Calculated properties

Q: What does DFT (r2SCAN) give for a Ga atom (bonded to 4 O; 3.25 Å from the defect) at an O vacancy (charge 0; the missing O was bonded to 2 Ga and 1 Zn; nearest metals Ga at 1.6 Å, Ga at 1.7 Å, Zn at 2.6 Å, Ga at 3.3 Å and Zn at 3.5 Å) in InGaZnO₄ (amorphous, low density, 5.24 g/cm³) (remark: such values missed their lab check; a learned potential made the glass)?
A: The ⁷¹Ga quadrupole coupling C_Q (eQV_zz/h) is 12.5 MHz and the η_Q is 0.16.